First-principles data

* (001) MgSrO2 surface (space group Pnma), 5.4 Å thick film: PBEsol ionization potential (IP) 5.52 eV
* cubic lanthanum dihydride, neutral vacancy on the lanthanum sublattice (V_{La}), 48-atom supercell: r²SCAN density of states within about 0.4 eV of the Fermi energy 0.286 states/eV per atom
* (11-20) aluminium oxide surface (space group R-3), 9.6 Å thick film: HSE06@PBE calculated VBM–CBM gap 5.46 eV [observed: bulk Al2O3 (α (sapphire), R-3c): band gap 8.8 eV]
* (11-20) distrontium nitride surface (space group R-3m), 5.7 Å thick film: LDA work function Φ 1.11 eV
* (110) rock salt zirconium(III) nitride surface (space group Fm-3m), 6.5 Å thick film: PBE γ_surf 2.63 J m⁻²
* ZnPb2SnO5 (space group P3m1), N substituting for O (site 2 of 5), 1 in 20: rev-vdW-DF2 (remark: doubtful: the moment doesn't fit the electron count, so bands are partly filled on this k-mesh) total spin magnetic moment of the cell 0.558 μB, highest spin magnetic moment among all atomic sites 0.065 μB
* Mo4Te3SSe4, two-dimensional structure: r²SCAN hole effective mass (harmonic mean over directions) 0.643 mₑ, ΔE_mix vs. isostructural 2D MoSSe and 2D MoTeSe 6.369 meV per atom
* In3P2As (space group P3m1), (11-20) surface, 6.4 Å film: LDA ionization potential (IP) 5.28 eV
* SnHfSr2O6 (space group I4/m): PBEsol calculated VBM–CBM gap 4.12 eV
* (100) niobium monoarsenide surface (space group I41md), 6.9 Å thick film: MACE-MPA-0 (machine-learned potential) γ_surf 2.04 J m⁻²
* InGa5Se6 (space group Cm): r2SCAN+D3(BJ) unit-cell parameter a 6.582 Å, b-axis lattice constant 11.40 Å, length of lattice vector c 8.390 Å, ρ 5.122 g/cm^3, mean distance to the closest neighbouring atom 2.462 Å, β (conventional cell) 105.1 °
* (100) CdZn2S3 surface (space group Cmc21), 11.9 Å thick film: PBEsol electron affinity χ 4.14 eV
* AlCu3 (space group Pmmn): PET-MAD-S 1.6 (machine-learned potential) formation energy from the elements -0.21 eV atom⁻¹ [observed: AlCu3 (phase not stated): formation enthalpy -16.8 kcal/mol (298 K)]
* (11-20) Ni2In-type NiMnGe surface, 4.1 Å thick film: LDA (remark: doubtful: it includes the strain energy of another functional's geometry) γ_surf 1.93 J m⁻²
* Sn2Fe6GeSi3 (space group P-6m2): PBEsol ρ 7.246 g/cm^3, mean distance to the closest neighbouring atom 2.390 Å, unit-cell parameter a 5.082 Å, length of lattice vector c 7.475 Å, mean bond length at the Ge site for 6-fold coordination 2.403 Å, mean bond length at the Sn site for 6-fold coordination 2.541 Å
* PbSn4Te5 (space group I4/mmm), (110) surface, 6.4 Å film: RPBE γ_surf 0.05 J m⁻²